Computed values

clean monoclinic HfO<sub>2</sub>(-111) surface, C atom (in C5HF6O2; bonded to 3 F and C; C-F 1.32 to 1.38 Å, C-C 1.53 Å) of reacted hexafluoroacetylacetone (enol) (split into C5HF6O2 (on Hf) and H (on O)), at a coverage of 0.76/nm²; HSE06 ΔSCF on r2SCAN+rVV10 geometries (remark: not checked against measurements; other products may be lower; less sure, as electrons probably drifted into a level that the hole pulls down); C 1s core-level shift (CLS) referenced to C in gas-phase hfacH bound to 3 F and C with bond lengths to heavy atoms of 1.34, 1.34, 1.34 and 1.52 Å: -0.89 eV